{"formula": "reaction N2H4* → NH2NH* + H* on Ru(0001) precovered with 0.6 cymene per nm²", "case": "1.59 nm² cell, cymene: p-cymene", "xc": "optB88-vdW//rev-vdW-DF2", "remark": "not checked against measurements", "energy of reaction with all species adsorbed separately [eV]": -0.73}